Task: estimate the HSE result for a (110)-oriented surface of AlAu4 [I4/m] (t_film = 10.2 Å) (remark: doubtful).
Answer: density of states within about 0.2 eV of the Fermi energy 0.257 states/eV per atom